Simulation summary

[r2SCAN+rVV10 on rescaled PBEsol geometries] TiN in Fm-3m, cubic, A step, running along a close-packed direction and exposing a square microfacet, on N-terminated (111) terraces, unreconstructed, one layer high, from the vicinal (113) surface with terraces 4.3 Å wide, second lowest-energy edge termination in PBEsol at midway chemical potentials, whose least coordinated atom is Ti with 3 neighbours, with 1.3 fewer N atoms per period than the crystal and its terraces would have (remark: run without spin, though a magnetic state lies lower; such dipoles came out smaller than the few measured ones): step dipole moment per repeat unit (positive when it reduces the work function) = 1.458 D